| Compound | Space group | System | Theory | Remark | Result |
|---|---|---|---|---|---|
| alpha-alumina | R-3c | complex of a calcium dopant on an aluminum site and a fluorine dopant on an oxygen site (Ca<sub>Al</sub>–F<sub>O</sub>), charge -1, spin 1/2, about C1 symmetry, nucleus: Al with 5 O at 1.81 to 2.04 Å, 2.72 Å from the atom with the most spin | HSE06 | this charge is never the stable one | quadrupole coupling eQVzz/h of ²⁷Al -5.06 MHz; field-gradient asymmetry η 0.25; net spin on the atom (in its Voronoi cell) 0.080 electrons; net s spin on the atom (in its PAW sphere) 0.014 electrons; net p spin on the atom (in its PAW sphere) 0.016 electrons; net d spin on the atom (in its PAW sphere) 0.007 electrons |
| aluminum nitride | - | complex of a calcium dopant on an aluminum site and a magnesium dopant on an aluminum site (Ca<sub>Al</sub>–Mg<sub>Al</sub>), charge -1, spin 1/2, about Cs symmetry, nucleus: Al with 4 N at 1.86 to 1.89 Å, 1.86 Å from the atom with the most spin, mean of 2 alike | r2SCAN on HSE06 geometries | - | quadrupole coupling eQVzz/h of ²⁷Al -3.86 MHz; net spin on the atom (in its Voronoi cell) -0.004 electrons |